Computed values

When the aqueous oxidation of the Si-B bond of SiH2(OH)-BH3⁻ (a cluster model of boron-doped silicon) by H2O2 with HF (3 extra waters included explicitly, relative to the preassociated etchant at 1 M, single-step oxidation path) is calculated with ωB97M-V/SMD//B3LYP-D4 (remark: this method missed its lab check; another of the molecules may react from a side branch more easily; B3LYP-D4 and ωB97M-V disagree, so the saddle may be misplaced; probably too high, as this functional overestimates saddles with a long O-O bond), the Gibbs energy barrier at 25 °C (largest rise from the reactants or any minimum reached first) is 133.8 kJ/mol and the log10 of the Eyring rate per bond in s⁻¹ (25 °C, 1 mol/L of preassociated etchant) is -10.6.
We ran r²SCAN+rVV10 on a single Pt adatom on monolayer h-BN (remark: this method missed its lab check on barriers) and found that its hopping diffusion barrier in the easiest direction is 0.659 eV.
We ran rev-vdW-DF2 on Ta(CH3)(NH3)Cl2(ads) on nitrogen-terminated ε-TaN(10-11) (remark: some starts fell apart, so it may be short-lived) and found that its C-H bond length within the adsorbate is 1.15 Å.
We ran r²SCAN+rVV10 on the reaction Si-O + NH3 → Si-NH2 + H-O of one molecule with one Si-O bond in SiO2 (amorphous, low density) (at the top of the reaction barrier for one typical 1.61 Å bond, first shell of attacked Si: 4 O, of departing O: 2 Si, starting angle at O 146°) (remark: the glass is a bond-switching model) and found that its distance from the attacked Si to the leaving O is 2.18 Å, its distance from the attacked Si to the molecule's N is 1.80 Å, its distance from the molecule's N to the transferred H is 1.58 Å and its distance from the leaving O to the transferred H is 1.02 Å.
We ran DFT-HSE06 on H interstitial in amorphous In-Ge-O (In:Ge = 5:1) (E_F at CBM, ½H2 as reference state, 155-atom structure no. 2) (remark: a learned potential made the glass; not checked against measurements) and found that its formation energy at the most stable site (charge -1, counting only the hydride at -1) is 1.17 eV.
We ran DFT-HSE06 on a Zr substitutional on In in InAlP2 (#115) (remark: a lower state may be missing; this method missed its lab check on levels) and found that its zero phonon line (hole capture at charge 0) is 1.47 eV, its relaxation energy (hole capture at charge 0) is 0.16 eV, its mean phonon energy (hole capture at charge 0) is 41 meV, its lower bound on the Huang Rhys factor (hole capture at charge 0) is 3.9, its classical barrier to nonradiative capture (hole capture at charge 0) is 2.71 eV and its emission peak if radiative (hole capture at charge 0) is 1.31 eV.
We ran rev-vdW-DF2 on the band of the scissor of NH2 bonded to Ga (2 modes per cell) at the reacting site before the step N-H* + SiMe3(NMe2) → N-SiMe3* + HNMe2 on NH2/H-terminated GaN(10-10) (one NH2 on each surface Ga, one H on each surface N) (simulation cell of 1.0 nm²) (remark: not checked against measurements) and found that its infrared intensity (per cell, field normal to the surface) is 17 km/mol.
We ran r²SCAN+rVV10//rev-vdW-DF2 on the reaction SiH3Cl* → SiH3* + Cl* on Si-terminated CoSi2(111) precovered with 3.4 (EtCp) per nm² (1.49 nm² cell) (remark: not checked against measurements; the layer rearranges into a lower form than its reference; the surface itself rearranges; the layer has a lower arrangement that the search missed) and found that its reaction energy (each species adsorbed separately) is -0.04 eV.